DFT-r2SCAN predicts that the (112̄0) surface plane of trigonal Pt₂NiCuAl₆ (No. 156) (d_slab = 8.3 Å) has a surface energy of 1.55 J m⁻².
PET-MAD-S 1.6+D3(BJ) (machine-learned potential) gives the (11-20) surface of Cd3HgS2Te2 (P3m1) (6.5 Å film) a surface energy of 0.36 J m⁻².
DFT-r2SCAN gives the (010) surface plane of orthorhombic YbBr₂ (No. 60) (d_slab = 8.1 Å) a surface energy of 0.34 J m⁻².
SevenNet-l3i5 (machine-learned potential) gives the (001) surface plane of orthorhombic LaFeAl₄ (No. 51) (d_slab = 6.9 Å) a surface energy of 0.84 J m⁻².
DFT-r2SCAN predicts that the (100) surface plane of tetragonal SrPd₂Si₂ (No. 139) (d_slab = 4.3 Å) has a surface energy of 1.07 J m⁻².
rMS-RPBEl gives the (010) surface plane of monoclinic Ga₂Al₃AsSb₄ (No. 8) (d_slab = 6.4 Å) (remark: doubtful: it includes the strain energy of another functional's geometry) a surface energy of 0.54 J m⁻².
r2SCAN+SOC predicts that the (001) surface plane of monoclinic Mg₂IrZn₂ (No. 15) (d_slab = 9.9 Å) (remark: doubtful: it includes the strain energy of another functional's geometry) has a surface energy of 1.26 J m⁻².
r2SCAN+rVV10 predicts that the (101̄0) surface plane of trigonal BaMnP₂Se₈ (No. 147) (d_slab = 5.3 Å) (remark: doubtful: it includes the strain energy of another functional's geometry) has a surface energy of 0.42 J m⁻².